According to GGA-PBEsol, InGaAlAs3 (100) (Imm2, No. 44) (8.2 Å slab) has an electron affinity of 4.10 eV.
According to HSEsol, a 2D form of MoSeTe (P63mc, No. 186) (thickness 1 layer) (remark: doubtful) has an electron affinity of 3.37 eV.
At the PBEsol+D3 level, the (10-10) surface of InAlO3 (P63/mmc) (8.5 Å film) shows an electron affinity of 4.48 eV.
At the LAK level, β-Ge3N4 (0001) (P63/m, No. 176) (7.7 Å slab) shows an electron affinity of 4.89 eV.
According to HSE06@PBE, the (11-20) surface of Li2HfF6 (P-31m) (10.1 Å film) has an electron affinity of 2.37 eV.
According to GGA-PBE, the (010) surface of HfVO4 (Pc) (9.9 Å film) has an electron affinity of 4.53 eV.
According to LAK, the (11-20) surface of InGa4P5 (R3m) (3.9 Å film) has an electron affinity of 3.61 eV.
As measured, PbS (Fm-3m) has an electron affinity of 4.6 eV (300 K). At the GGA-PBEsol level, rock-salt PbS (001) (8.8 Å slab) shows an electron affinity of 3.58 eV.
At the LDA level, the (11-20) surface of CaGaAl2As (P3m1) (4.2 Å film) shows an electron affinity of 3.80 eV.
At the PBEsol+D3 level, chalcopyrite AgInS2 (110) (8.2 Å slab) shows an electron affinity of 4.49 eV.
At the GGA-PBEsol level, GeSc2Se2Te2 (010) (Imm2, No. 44) (8.5 Å slab) shows an electron affinity of 4.24 eV.
According to PW91, zinc-blende TaC (110) (6.7 Å slab) has an electron affinity of 4.10 eV.